Computed values

Ga5P4As [I-4m2] by PBEsol -> harmonic mean of the directional hole effective masses 0.184 m0, Voigt–Reuss–Hill shear modulus 51.06 GPa, Hill-averaged Young's modulus 126.6 GPa, C11 157.7 GPa, C12 27.95 GPa
ZnCu2Br4 [I-42m, #121] by LDA -> harmonic mean of the directional hole effective masses 1.026 m0
SnPb3MgS5 [R3m, #160] by TASK -> harmonic mean of the directional hole effective masses 0.222 m0
VNICl3 [P-1, #2], two-dimensional crystal, 2-layer stack by r²SCAN+D3(BJ) (remark: doubtful) -> harmonic mean of the directional hole effective masses 1.986 m0
CsRbSr2Cl6 [Cmmm] by PBEsol (remark: doubtful) -> harmonic mean of the directional hole effective masses 1.527 m0
BaCu2HfSe4 [I222] by r2SCAN -> harmonic mean of the directional hole effective masses 0.583 m0
Ga3AlBAs5 [Cm] by r²SCAN+D3(BJ) -> harmonic mean of the directional hole effective masses 0.170 m0
MnTl2SiSe4 [I-42m, #121] by r²SCAN+rVV10 (remark: not the ground state) -> harmonic mean of the directional hole effective masses 0.763 m0, maximum site-projected spin moment 4.481 Bohr magnetons
tetragonal TiSrO3 by mBEEF (remark: doubtful) -> harmonic mean of the directional hole effective masses 1.278 m0
HgP2 [Pna2_1, #33] by PBEsol -> harmonic mean of the directional hole effective masses 0.422 m0, Voigt–Reuss–Hill shear modulus 32.51 GPa, Hill-averaged Young's modulus 83.74 GPa, ν (Hill average) 0.288, longitudinal sound velocity vl (polycrystalline) 4.116 km s⁻¹
In3P2As [P6_3mc, #186] by PBEsol (remark: doubtful: the gap is so narrow that the bands may be inverted) -> harmonic mean of the directional hole effective masses 0.059 m0
Ti2TeSe6 [C2/m], sheet, 1 layer by rVV10 (remark: doubtful: the gap is so narrow that the bands may be inverted) -> harmonic mean of the directional hole effective masses 0.735 m0